DFT results

## Mo2Ni5Ir2 (space group P-1), 193Ir Mössbauer parameters
r2SCAN results
isomer shift against Ir metal (Ir): 1.20 mm/s

## C10H8CoN2O6V2 (space group P-1)
r²SCAN+rVV10 results
elastic constant (C45): -1.4 GPa
elastic constant (C46): -1.1 GPa
elastic constant (C56): 2.0 GPa